Calculated properties

N1 O5 Pu1 in Imm2 | r²SCAN+rVV10 | abs(m<sub>spin</sub>) on Pu (SOC) 2.20 Bohr magnetons
Br1 La1 O3 Ti1 in C2/m | r²SCAN shifted to the HSE06 gap | long-wavelength refractive index 2.05 | electronic contribution to the dielectric constant 4.22 | refractive index at 589 nm 2.11 | long-wavelength birefringence 0.071 | Δn at 589 nm 0.077 | V<sub>d</sub> 27